DFT results

| compound | space group | method | E_f [eV per atom] |
|---|---|---|---|
| Mg3BiAs2P | P3m1 | r2SCAN+rVV10 | -0.54 |
| CrMnAsF | Pmmn | r2SCAN+rVV10 | -1.24 |
| strontium copper carbide SrCuC | P-1 | DFT (r2SCAN) | -0.08 |
| magnesium gallium aluminum oxide MgGaAlO4 | P4_122 | DFT (r2SCAN) | -2.81 |